[ωB97M-V//r2SCAN+rVV10] XeF2 on hydroxylated monoclinic ZrO2(-111) with 4.5 bridging OH per nm², coverage 0.75 per nm², reacted: split into Xe (unbound) and 2 × F (on Zr), 2 Xe-F bonds opened (remark: not checked against measurements; other products may be lower): reactive adsorption energy from the gas (negative if exothermic) = -3.54 eV
[PBEsol + Boltzmann transport with a constant mean free path] LiCaSn (P-6m2), r²SCAN geometry (remark: not checked against measurements): transverse orbital magnetoresistance Δρ/ρ (averaged over three axes, with field times mean free path at 100 T nm) = 1.2 %, transverse orbital magnetoresistance Δρ/ρ (averaged over three axes, with field times mean free path at 1000 T nm) = 33 %, longitudinal orbital magnetoresistance Δρ/ρ (averaged over three axes, with field times mean free path at 100 T nm) = 0.19 %, longitudinal orbital magnetoresistance Δρ/ρ (averaged over three axes, with field times mean free path at 1000 T nm) = 2.0 %